Simulation summary

[GFN1-xTB (tight binding)] NbW3S4Se4 (Imm2), +3% uniaxial strain along [001], other dimensions held: calculated band gap = 0.00 eV
[PBEsol] orthorhombic CuCoIr4Ru2 (C222): calculated band gap = 0.00 eV
[DD-r²SCANH] rhombohedral carbonyl sulfide (COS) (R3m): calculated band gap = 8.65 eV
[r2SCAN] BaSrRh2O6 (P3m1), +1.2% biaxial strain in the (0001) plane: calculated band gap = 0.00 eV
[r2SCAN] hexagonal Sn3AuPd5 (P63/mcm), under an applied pressure of 5 GPa: calculated band gap = 0.00 eV
[r²SCANh] KCO2H (Cmcm), -2% biaxial strain in the (100) plane: calculated band gap = 5.85 eV
[HSE06] monoclinic Al4InBAs6 (Cm): calculated band gap = 0.97 eV
[HSE06] D019 WCo3 (P63/mmc), +0.8% biaxial strain in the (10-10) plane: calculated band gap = 0.00 eV
[r²SCANh] Hf4TiS5Se5 (P3m1) (remark: doubtful: the run may have ended in a false, metastable or unconverged electronic or spin state): calculated band gap = 0.55 eV
[RS-DDH] monoclinic Ba5N2SeS (Cm), same cell size and shape as Sr5N2SeS: calculated band gap = 1.39 eV
[PBEsol+DMFT] rhombohedral Sn4Ni2Ag (R-3m): calculated band gap = 0.00 eV
[HSE06+D3(BJ)] orthorhombic C4H6I2N2Zn (Cmcm), under an applied pressure of 2 GPa: calculated band gap = 4.85 eV
[DD-r²SCANH] trigonal W2GaNaO8 (P-3m1): calculated band gap = 7.89 eV
[OFR2] orthorhombic Al6W2Mo (C222): calculated band gap = 0.00 eV
[rev-vdW-DF2] trigonal sodium hexafluoroplatinate (Na2PtF6) (P-3m1): calculated band gap = 2.28 eV
[r2SCAN] trigonal NbZrCAs (P-3m1), +2.4% (10-10) biaxial strain: calculated band gap = 0.00 eV